Simulation summary

We ran r2SCAN on Au incorporated on the Ag sublattice (Au_Ag) (site 2 of 5) in AgCu [P4mm] (1 in 20) and found that its lattice constant a is 2.867 Å, its lattice constant c is 17.51 Å, its mean distance from the doped site to its 13 nearest neighbours is 2.846 Å and its change in volume per atom is 0.067 %.
We ran PBEsol on a slab model of the (001) surface of NiAu2Zn2 (about 11 Å thick (on the ordered crystal's own axes)) and found that its work function is 4.5 eV.
When Cu incorporated on the Ca sublattice (Cu_Ca) in Ca2Ga2O5 [Ima2] (1 in 8) is calculated with PBEsol, the computed gap between filled and empty levels is 0.865 eV.
We ran PBEsol on Ir4Pt4Cu3Ni3 [P1] and found that its volume is 13 Å³ per atom.
We ran HSE12s on the (010) surface of Y3Au4Ga2 [C2/m] (9.0 Å film) and found that its work function is 4.0 eV.
When the SrCuO2(100) surface [Cmcm] (8.9 Å film) is calculated with r2SCAN, the mean distance to the nearest neighbour is 2.010 Å, the distance between the film's outermost nuclei is 7.438 Å and the shortest distance between two atoms is 1.865 Å.
When As incorporated on the Ni sublattice (As_Ni) in 2H-barium nickelate [P6_3/mmc] (1 in 6) is calculated with r2SCAN (remark: doubtful), the substitution energy is -1.1 eV.
When a neutral missing Rb atom (v_Rb) (7-fold site) in Rb2ZnP2Se6 [P-1] (44-atom cell) is calculated with r2SCAN, the computed widest gap near the Fermi level is 2.140 eV and the computed gap between filled and empty levels is 0.000 eV.
We ran r2SCAN on the Ta2AuAl(110) surface [P4/mmm] (4.0 Å film) and found that its work function is 4.1 eV.
We ran LDA on Ti3AlN [Cmcm] (remark: doubtful: it includes the strain energy of another functional's geometry) and found that its energy of formation is -1.2 eV per atom.
When Ni9Hf4Ti5 [P31m] is calculated with OFR2 (remark: doubtful: it includes the strain energy of another functional's geometry), the energy of formation is -0.4 eV per atom.
When Ag incorporated on the Fe sublattice (Ag_Fe) (site 2 of 2) in iron disilicide [Cmce] (1 in 8) is calculated with PBEsol+SOC (remark: doubtful: the moment doesn't fit the electron count, so bands are partly filled on this k-mesh), the net spin moment of the cell is 1.757 μB, the largest spin moment on one atom is 0.445 μB and the largest orbital moment on one atom, in size is 0.007 μB.
When W incorporated on the Ag sublattice (W_Ag) in orthorhombic AgCNS [Pnnm] (1 in 8) is calculated with PET-OMat-S (machine-learned potential), the substitution energy is 2.8 eV.
When the (100) surface of Fe2ZnAl [I-4m2] (5.4 Å film) is calculated with vdW-DF2 (remark: doubtful), the spin polarisation near the Fermi level is -47.75 %.
When Ge substituting for Si (next to 6 Fe, 1 Ir and 6 Si) in Fe3IrSi4 [R3] (1 in 16) is calculated with optB86b-vdW (remark: doubtful: it includes the strain energy of another functional's geometry), the substitution energy is 1.0 eV.
We ran PBEsol on the ThCrS3(100) surface [Pnma] (3.5 Å film) (remark: not the ground state) and found that its mean distance to the nearest neighbour is 2.457 Å, its distance between the film's outermost nuclei is 2.678 Å and its shortest distance between two atoms is 2.381 Å.
When vanadium incorporated on the Ti sublattice (12-fold site) in Ti3B2 [P4/mbm] (1 in 18) is calculated with r2SCAN, the substitution energy is -0.3 eV.
We ran r2SCAN on a neutral Ag interstitial (Ag_i) in Ca3Y3AgS8 [R-3m] (30-atom cell, from the pure elements) and found that its defect formation energy is 0.1 eV.
When the (100) surface of CoPtCu2 [I4/mmm] (3.6 Å film) is calculated with PBEsol, the density of states within about 0.2 eV of the Fermi level is 1.435 states/eV per atom, the spin polarisation near the Fermi level is -78.42 % and the largest spin moment on one atom is 1.947 μB.
We ran PET-OMAD-S (machine-learned potential) on Sc2Hf3ZrAl6 [Imm2] and found that its shear modulus (Hill average) is 53.59 GPa, its Young's modulus (Hill average) is 135.3 GPa, its highest zone-centre vibration of the computed cell is 321.1 cm⁻¹, its energy of mixing from ScZr2Al3 and ScHf2Al3 in the Imma structure is 0.896 meV/atom, its Poisson's ratio (Hill average) is 0.262 and its longitudinal speed of sound in a polycrystal is 5.041 km/s.
When the Sc2ZrIn(100) surface [I4/mmm] (10.9 Å film) is calculated with HSE06, the density of states within about 0.2 eV of the Fermi level is 1.111 states/eV per atom.
We ran LDA on Ir3Co [P-6m2] and found that its density of states within about 0.4 eV of the Fermi level is 1.239 states/eV per atom, its spin polarisation near the Fermi level is -0.59 % and its largest spin moment on one atom is 1.500 μB.
We ran r2SCAN+D3(BJ) on a neutral missing C atom (v_C) in Y2CI2 [R-3m] (35-atom cell) (remark: doubtful) and found that its net spin moment of the cell is 0.253 μB and its largest spin moment on one atom is 0.010 μB.
We ran MACE-MPA-0 (machine-learned potential) on La2Hf2O5Se2 [I4/mmm] (remark: without LO-TO splitting) and found that its top optical phonon is 831 cm⁻¹.